First-principles data

r²SCAN gives an O atom (bonded to 2 Ga and 1 Zn at 1.83 to 1.96 Å) in non-crystalline Ga-Zn oxide of metal composition Ga:Zn = 1:1 (quenched structure 1, no defects) (remark: such values missed their lab check; a learned potential made the glass) a quadrupole coupling C_Q of ¹⁷O of 5.28 MHz and a field-gradient asymmetry η of 0.73. B2GP-PLYP-D3(BJ)//ωB97X-D3(BJ) predicts that the gas-phase EI fragmentation pathway PtO<sub>3</sub> + e⁻ → PtO<sub>2</sub> + O⁺ + 2e⁻ (remark: not checked against measurements) has a thermochemical threshold energy at 0 K of 15.71 eV. PW6B95-D3(BJ)//ωB97X-D3(BJ) predicts that the pre-reaction complex for the gas-phase abstraction reaction BCl<sub>3</sub> + SiCl<sub>3</sub> → BCl<sub>2</sub> + SiCl<sub>4</sub> (multiplicity: doublet) (remark: not checked against measurements) has an enthalpy at 298 K relative to the separated reactants of -23.1 kJ/mol. optB88-vdW//rev-vdW-DF2 gives IrF<sub>5</sub>_ads on iridium (211) (remark: the same calculation in rev-vdW-DF2 missed its lab check on binding energies) a harmonic free energy of adsorption at 10 Pa (200 °C) of -3.03 eV, a harmonic free energy of adsorption at 10 Pa (300 °C) of -2.73 eV and a harmonic free energy of adsorption at 10 Pa (400 °C) of -2.43 eV.